Computed values

PtSn2S6, sheet by PBE → formation energy from the elements -0.4 eV per atom
hexagonal CrCoAs [P$\bar{6}$2m, #189] by AM05 (remark: not the ground state; doubtful: it includes the strain energy of another functional's geometry) → formation energy from the elements -0.2 eV per atom
hexagonal ordered W$_{0.5}$Mo$_{0.5}$Se$_{2}$ [P$\bar{6}$m2, #187] by r2SCAN (remark: doubtful: it includes the strain energy of another functional's geometry) → formation energy from the elements -0.7 eV per atom
monoclinic ZrSi$_{3}$O$_{8}$ [C2/m, #12] by revTPSS → formation energy from the elements -2.8 eV per atom
hexagonal Ag$_{2}$BiSb [P$\bar{6}$m2, #187] by PBEsol → formation energy from the elements 0.1 eV per atom
rhombohedral ordered ZnSe$_{0.4}$Te$_{0.6}$ [R3m, #160] by r2SCAN → formation energy from the elements -0.6 eV per atom
HfV3O8 [P-4m2] by PBEsol (remark: doubtful: it includes the strain energy of another functional's geometry) → formation energy from the elements -2.4 eV per atom
Ca2InPO2 [I4/mmm] by PBEsol → formation energy from the elements -1.8 eV per atom